Computed values

| compound | space group | system | functional | remark | result |
|---|---|---|---|---|---|
| oxidative addition reaction Ru(CO)$_3$ + N$_2$H$_4$ → Ru(NH$_2$)$_2$(CO)$_3$ in the gas phase | - | - | CCSD(T)//ωB97X-D3(BJ) | the same calculation in ωB97M-V missed its lab check on activation energies; spin-contaminated; a lower saddle may exist; its basis overbinds saddles with such heavy atoms, so the barrier is probably too low | enthalpic barrier at 298 K from infinitely separated reactants along the singlet reaction path -30.3 kJ mol⁻¹ |
| pristine (001) facet of C54-type TiSi$_2$ | - | surface Si atom (bonded to 2 Si and 4 Ti, and to 2 Si of the adsorbate; 0.1 Å above the adsorbate-free surface's top heavy atom) beside intact adsorbed Si2H6, adsorbate coverage of 0.64 per nm² | RPBE ΔSCF on r²SCAN+rVV10 geometries | its lab check passed, but had no case like this; the thin slab distorts; the surface is metastable, as it has a lower form; partly dissociated, with a bond stretched by over 18%; at best metastable, as a reacted form is lower | Si 2p3/2 BE (vs. E$_F$, one-point calibration to experiment) 99.59 eV; Si 2p3/2 CLS relative to the substrate component 0.52 eV |
| Al at an Ta site in a-TaN | - | mean value over the sites sampled | PBEsol on r²SCAN geometries | not checked against measurements; a learned potential made the glass; some hops don't start from their lowest state; sites were chosen for an easy hop of the host's atom | E$_{bind}$ to an adjacent Ta vacancy (> 0 for attraction) 0.24 eV; vacancy-mechanism activation energy referenced to Ta self-diffusion, ΔE$_m$ − E$_b$ with E$_b$ positive for attraction -1.72 eV |
| amorphous indium gallium zinc oxide with an atomic ratio of In:Ga:Zn = 4:2:3 | - | Zn atom (bonded to 5 O; 3.50 Å from the defect) at an O vacancy holding one H (charge +1; as H on metal; the missing O was bonded to 1 In, 1 Ga and 1 Zn; nearest metals Ga at 1.9 Å, Zn at 2.3 Å, In at 2.6 Å, Zn at 3.0 Å and In at 3.5 Å) | HSE06 on r²SCAN geometries | such values missed their lab check; a learned potential made the glass | zinc-67 quadrupolar coupling C_Q -9.2 MHz |
| the reaction CH3C(CH2)O* → CH3C(CH)O* + H* on Mo(110) | - | - | RPBE//rev-vdW-DF2 | not checked against measurements | reaction energy with each species adsorbed separately -0.38 eV |
| CH$_3$CH$_2$C(O)CHCHCHCH* + O* → CH$_3$CHC(O)CHCHCHCH* + OH* step on the (111) surface of Ni | - | - | optB88-vdW//rev-vdW-DF2 | the same calculation in rev-vdW-DF2 missed its lab check; the barrier may be too low, as DFT didn't follow the whole path | activation barrier with respect to the separately adsorbed reactants 0.81 eV |
| Al impurity at the coincidence-matched Ir(111)/Ta(110) (bcc) heterointerface | - | one solute atom per 0.77 nm², with Ta strained 0.8% and -1.3% to fit a 6:5 surface-cell match at 19.5° rotation | r2SCAN | not checked against measurements; an idealized interface, with no sites tried inside the Ta; the conductor would break within itself first | free-surface segregation energy of a solute from a substitutional site in bulk Ir to the Ir fracture surface (negative if bound) -0.40 eV |
| Si$_2$H$_6$ on acac-precovered Ru(0001) (1.9 acac/nm²) | - | 1.59 nm² cell, acac: acetylacetonate | rev-vdW-DF2 | an adsorbate has partly split; it may split as it lands | q$_{ads}$ (Bader) 0.51 e; work function change upon adsorption, ΔΦ -0.15 eV; highest harmonic vibrational frequency of the adsorbate 2113 cm^-1 |
| diffusion of the Cu vacancy along the metastable form of the Σ5 (310)[001] symmetric tilt grain boundary in θ-CuAl2 | - | - | PBEsol | not checked against measurements; metastable, as the host can rebuild around the defect | diffusion barrier along [001] 0.41 eV; diffusion barrier along [1-30] 1.49 eV; lowest activation energy for migration along the boundary minus that in the bulk -0.37 eV; migration barrier in the easiest direction minus the bulk's, plus the segregation energy -0.73 eV |
| bare Cu(111) slab | - | surface Cu atom (bonded to 9 Cu, and to 2 C of the adsorbate; 0.1 Å above the adsorbate-free surface's top heavy atom) beside the adsorbed product of the step RuCp2 → Ru(C5H5)* + C5H5*, adsorbate coverage of 1.14 per nm² | r²SCAN ΔSCF on r²SCAN+rVV10 geometries | its lab check passed, but had no case like this; the product may have lower forms | Cu 2p3/2 BE (vs. E$_F$, one-point calibration to experiment) 932.73 eV; Cu 2p3/2 CLS relative to the substrate component -0.07 eV; initial-state contribution to the Cu 2p3/2 core-level shift relative to the substrate peak -0.17 eV; final-state (screening) contribution to the Cu 2p3/2 binding energy shift from the substrate line 0.10 eV |
| aqueous [Mg(OH)2(H2O)4] | - | distorted octahedral, singlet | ωB97M-V/SMD//B3LYP-D4 with no outer waters | - | WBI of the Mg–O(hydroxide) bond 0.14; min. Mg–O(aqua) Wiberg bond order (WBO) 0.07; highest Wiberg bond index (WBI) between Mg and a coordinated water molecule 0.08 |
| InGaZnO$_4$ | P2/m | Li$_\text{Zn}$–Zn$_\text{Ga}$, ordered cations, ground-state configuration in each charge state | HSE06 | the supercell may bias an open shell's anisotropy; not checked against measurements | ΔE$_{form}$ at ε$_{vol}$ = -1.5% (hydrostatic), q = -1, E$_F$ at VBM 17 meV; ΔE$_{form}$ at ε$_{vol}$ = +1.5% (hydrostatic), q = -1, E$_F$ at VBM -31 meV; change in defect formation energy at -2% biaxial strain in the (001) plane for charge state -1, with the Fermi level at the VBM 84 meV; change in defect formation energy at +2% biaxial strain in the (001) plane for charge state -1, with the Fermi level at the VBM -76 meV; ΔE$_f$ (q = -1, E$_F$ = E$_{VBM}$) at -1% strain under uniaxial stress along [100] 6 meV; ΔE$_f$ (q = -1, E$_F$ = E$_{VBM}$) at +1% strain under uniaxial stress along [100] -7 meV |